Task: estimate the PBEsol result for Ta2MoSi6 (space group C222, orthorhombic).
Answer: electronic density of states near the Fermi level (within about 0.2 eV) 0.322 states/eV per atom, arithmetic mean of the Voigt and Reuss shear moduli 153.4 GPa, E_Hill 367.8 GPa, Voigt-Reuss-Hill Poisson ratio ν_VRH 0.199, polycrystalline longitudinal sound velocity 7.018 km s⁻¹ and vt (polycrystal) 4.304 km s⁻¹

Task: estimate the LDA result for Sn3S3Se2Te (space group P3m1, trigonal).
Answer: electronic density of states near the Fermi level (within about 0.2 eV) 0.186 states/eV per atom

Task: estimate the PBEsol result for BaAu2Ga2 (space group I4/mmm) (+2.25% uniaxial strain along [001]).
Answer: electronic density of states near the Fermi level (within about 0.2 eV) 0.576 states/eV per atom, strain energy 1.394 meV atom⁻¹ and σ_uniaxial (tensile > 0) 0.852 GPa

Task: estimate the WC result for MgSc3Pt2 (space group P4/mmm, tetragonal).
Answer: electronic density of states near the Fermi level (within about 0.2 eV) 0.754 states/eV per atom

Task: estimate the PBEsol result for YZnIn2 (space group P4/mmm, tetragonal).
Answer: electronic density of states near the Fermi level (within about 0.2 eV) 0.306 states/eV per atom, avg. Fermi velocity vF 8.586 10⁵ m/s, arithmetic mean of the Voigt and Reuss shear moduli 45.45 GPa, E_Hill 111.8 GPa, second-order elastic constant C11 119.6 GPa and second-order elastic constant C12 42.18 GPa

Task: estimate the r2SCAN+D3(BJ) result for Hf6TeSe3 (space group Amm2, orthorhombic) (+1.5% biaxial (001) strain at constant perpendicular cell length).
Answer: electronic density of states near the Fermi level (within about 0.2 eV) 0.335 states/eV per atom, strain energy 8.490 meV atom⁻¹ and mean biaxial stress (tension positive) 3.891 GPa

Task: estimate the HSE06 result for L12 Fe3Ga (space group Pm-3m) (+1% biaxial strain in the (001) plane).
Answer: electronic density of states near the Fermi level (within about 0.2 eV) 0.471 states/eV per atom, spin polarisation in the vicinity of the Fermi level -46.17 %, maximum atom-resolved spin moment 3.036 μB, strain energy -5.909 meV atom⁻¹ and mean biaxial stress (tension positive) -4.460 GPa
In experiments on unstrained Fe3Ga (Fm-3m), the ordered moment is 2.18 μB (for Fe, 298 K, site D).

Task: estimate the AM05 result for FeIr7 (space group Fm-3m, cubic) (external pressure of 15 GPa) (remark: not the ground state).
Answer: electronic density of states near the Fermi level (within about 0.2 eV) 1.071 states/eV per atom, spin polarisation in the vicinity of the Fermi level 7.07 % and maximum atom-resolved spin moment 1.059 μB

Q: What does LDA give for NiTe (space group R-3m, rhombohedral)?
A: The electronic density of states near the Fermi level (within about 0.2 eV) is 0.671 states/eV per atom and the avg. Fermi velocity vF is 5.100 10⁵ m/s.

Q: What does r2SCAN give for Na2Fe2OTe2 (space group I4/mmm)?
A: The electronic density of states near the Fermi level (within about 0.2 eV) is 0.273 states/eV per atom, the spin polarisation in the vicinity of the Fermi level is -87.80 % and the maximum atom-resolved spin moment is 3.442 μB.

Task: estimate the HSE12s result for WRuIr2 (space group I-4m2, tetragonal).
Answer: electronic density of states near the Fermi level (within about 0.2 eV) 0.506 states/eV per atom and avg. Fermi velocity vF 5.539 10⁵ m/s

Q: What does LDA give for TiNi6In (space group P4/mmm, tetragonal) (constrained to the VNi6In lattice)?
A: The electronic density of states near the Fermi level (within about 0.2 eV) is 0.754 states/eV per atom.

Q: What does r2SCAN+SOC give for LaRh2Pd4 (space group I4/mmm, tetragonal)?
A: The electronic density of states near the Fermi level (within about 0.2 eV) is 0.928 states/eV per atom.

Task: estimate the optB88-vdW result for RhPt2Sn (space group P4/mmm, tetragonal).
Answer: electronic density of states near the Fermi level (within about 0.2 eV) 0.703 states/eV per atom and avg. Fermi velocity vF 2.814 10⁵ m/s

Q: What does vdW-DF3-opt2 give for HfAuLi2 (space group F-43m, cubic)?
A: The electronic density of states near the Fermi level (within about 0.2 eV) is 1.218 states/eV per atom and the avg. Fermi velocity vF is 1.444 10⁵ m/s.

Q: What does HSE06 give for TiW (space group Imma, orthorhombic)?
A: The electronic density of states near the Fermi level (within about 0.2 eV) is 0.821 states/eV per atom and the avg. Fermi velocity vF is 4.142 10⁵ m/s.